gallium aluminum nitride GaAl7N8 (Cm), P_Ga center, ordered alloy by DFT (r2SCAN) -> Bader charge of the P atom in charge state -2 0.44 e